Simulation summary

Task: estimate the PBEsol ΔSCF on r2SCAN+rVV10 geometries result for a surface O atom (bonded to H and Hf, and to Al of the adsorbate; 0.1 Å above the adsorbate-free surface's top heavy atom) beside the adsorbed product of the step O-AlMe(OiPr)* + H2O → O-Al(OH)(OiPr)* + CH4 (earlier: AlMe2(OiPr) monomer binds at O-H and loses Me as CH4) on surface-hydroxylated m-HfO2(-111) (2.3 OH_t and 2.3 OH_br per nm²) (0.76 nm⁻² coverage) (remark: its lab check passed, but had no case like this; the product may have lower forms).
Answer: O 1s BE (vs. E_vac of the adsorbate-free surface, one-point calibration to experiment) 537.58 eV and O 1s binding energy shift relative to the substrate peak 2.24 eV